DFT results

r2SCAN predicts that the (10-11) surface of Sc2Hf3N4 (space group P-3m1) (8.1 Å film) has a surface energy σ of 2.35 J m-2.
PBEsol predicts that ScTiNi (space group P-62m) has a cell parameter a of 6.271 Å, a c of 4.314 Å, a calculated density of 5.138 g/cm3, an average nearest-neighbor distance of 2.461 Å and a separation of the closest pair of atoms of 2.361 Å.
r2SCAN predicts that the neutral point defect V_{O} (site 3 of 4) in BaLaNiBiO₆ (space group Cm, no. 8) (30-atom cell) (remark: doubtful: the cells may be in different spin or electronic states, so their differences needn't come from the stated change) has a total spin magnetic moment of the cell of 6 Bohr magnetons.
PBEsol gives the scandium indium aluminum nitride ScInAlN₃ (space group C2/c, no. 15) (remark: without LO-TO splitting) a maximum zone-center phonon frequency (no LO-TO splitting) of 650 1/cm.
HSE06 predicts that the (100) face of Hf₄ZrC₂N₃ (space group C2/m, no. 12) (18.6 Å film) has a computed band-gap energy of 0.00 eV.
AM05 gives Bi substituting for Si in LiGaSi2O6 (space group C2/c) (1 in 8) (remark: doubtful: it includes the strain energy of another functional's geometry) a substitution energy of 7.42 eV.
r2SCAN predicts that the (100) face of intermetallic ZrPd₅Ag₂ (space group I4/mmm, no. 139) (10.1 Å film) has a surface energy σ of 1.60 J m-2.
HISS gives intermetallic MgTi₅ (space group P6̄m2, no. 187) a computed band-gap energy of 0.00 eV.